Computed values

- Ca2Ga3Ge [Pmm2]: r2SCAN states at the Fermi level 0.25 per eV per atom